- AgAl6 in I4/mmm, neutral Al vacancy (site 1 of 3), 35-atom cell: DFT-r2SCAN mean outward relaxation of the nearest neighbours around the defect -0.040 Å, greatest distance moved by any host atom 0.056 Å
- Ti3Zr2Si4 in P21/c, In_Si defect (next to 1 Si, 5 Ti and 3 Zr), substitution level 1/16: DFT-PBEsol substitution energy 2.52 eV
- RhZrMg(100) surface in P4/nmm, 13.0 Å slab: DFT-r2SCAN ⟨d_NN⟩ 2.719 Å, film thickness t from the outermost nuclear positions 11.71 Å, minimum interatomic distance 2.574 Å
- ordered Ta0.75Nb0.25Co2 in P3m1: PBEsol+DMFT largest lasting magnetic moment of any d shell in the paramagnetic regime 0.292 μ_B, largest instantaneous d-shell moment m_inst 1.748 μ_B
- Ga5AlAs2Sb4 in Pm, neutral Sb vacancy (site 3 of 4), 24-atom cell, from the pure elements: DFT-PBEsol formation energy E_f 2.55 eV
- Pt2Hf2Sc in P4/mbm, Mg_Sc defect, substitution level 1/6: optB88-vdW (remark: doubtful: it includes the strain energy of another functional's geometry) substitution energy 0.21 eV
- HgCd5MgTe7 in P1, I_Te defect (site 5 of 7), substitution level 1/14: MACE-MPA-0 (machine-learned potential) substitution energy 0.25 eV
- MnTaTi2(110) surface in P4/mmm, 4.2 Å slab: DFT-r2SCAN surface formation energy 2.29 J/m^2
- Cr2Hf4CN5 in P-3m1, V_Hf^{×} defect (next to 3 C and 3 N), periodic cell with 48 atoms: OFR2 mean density of states in a window of roughly ±0.4 eV centred on E_F 0.261 states/eV per atom, DOS spin polarization near E_F -0.01 %, total spin magnetic moment of the cell 21.11 μ_B, maximum local spin moment 2.690 μ_B
- In2BAs3 in P3m1, neutral As vacancy (site 5 of 6), 48-atom cell, from the pure elements: rev-vdW-DF2 (remark: doubtful: it includes the strain energy of another functional's geometry) formation energy E_f 1.12 eV
- Hg2Cd5Zn3Se2Te8 in Pm: DFT-r2SCAN hole effective mass (harmonic mean over directions) 0.156 m_e
- Sn2Ta(11-20) surface in P6222, 8.9 Å slab: DFT-HSE06 mean density of states in a window of roughly ±0.2 eV centred on E_F 0.404 states/eV per atom
- Au3Sr in R-3m: HISS mean density of states in a window of roughly ±0.2 eV centred on E_F 0.267 states/eV per atom, average Fermi velocity 10.30 10⁵ m/s
- CuAuPd3 in C2/c: BLYP calculated energy band gap 0.00 eV
- Zr3W2 in Fmmm: DFT-r2SCAN a 4.791 Å, lattice constant b 4.792 Å, c lattice constant 17.25 Å, calculated density 10.76 g/cm^3, ⟨d_NN⟩ 2.853 Å, avg. distance from W to its 8 NNs 2.892 Å
- ErSnGe in Cmcm: DFT-r2SCAN atomic volume 23.3 A^3/atom